Simulation summary

With r2SCAN+rVV10, we obtain for monoclinic Cs2Po2Se3 in C2/m, #12 a shortest Po–Se bond length of 2.84 Å and a shortest Cs–Se bond length of 3.61 Å.
With r2SCAN, we obtain for monoclinic Ba2Pd6GaSn in C2/m, #12 a shortest Pd–Ga bond length of 2.52 Å, a shortest Pd–Sn bond length of 2.64 Å and a shortest Ba–Pd bond length of 3.26 Å.